Computed values

Within PBEsol against the same structure relaxed again, rock-salt ZrN (Fm-3m) (compare: structure) is found to have a PBEsol energy relative to the lower-energy structure in its trial report of 3 meV atom⁻¹.
Within PBEsol against the same structure relaxed again, Ti3AlN (Pm-3m) (compare: structure) is found to have a PBEsol energy relative to the lower-energy structure in its trial report of 32 meV atom⁻¹.
Within PBEsol against the same structure relaxed again, SrGa$_2$Ge$_2$O$_8$ (#15) (compare: structure) is found to have a PBEsol energy relative to the lower-energy structure in its trial report of 25 meV atom⁻¹.
monocalcium aluminate (CaAl$_2$O$_4$) (#4) (compare: structure) was studied in PBEsol against the same structure relaxed again, where its PBEsol energy relative to the lower-energy structure in its trial report equals 47 meV atom⁻¹.